Simulation summary

| Compound | Symmetry | measured | Method | Formation energy per atom [eV per atom] |
|---|---|---|---|---|
| bismuth oxide | #164 | Bi2O3 (monoclinic, P21/c): formation enthalpy -574 kJ/mol, or -1.19 eV/atom (298 K) | DFT (PBE) | -1.1 |
| CuCoF<sub>6</sub> | #163 | - | r2SCAN+U | -1.9 |
| CoMoTeO6 | P21212 | - | r2SCAN+U+rVV10 | -1.5 |
| OsVF<sub>6</sub> | #2 | - | r2SCAN+U | -2.3 |
| BaCoN | #131 | - | r2SCAN meta-GGA | -0.5 |
| LiFeF<sub>4</sub> | #65 | - | PBE0 | -2.8 |
| zinc metavanadate | #139 | - | r2SCAN meta-GGA | -2.3 |
| Hf<sub>2</sub>TaB<sub>6</sub> | #191 | - | DFT (PBE) | -0.9 |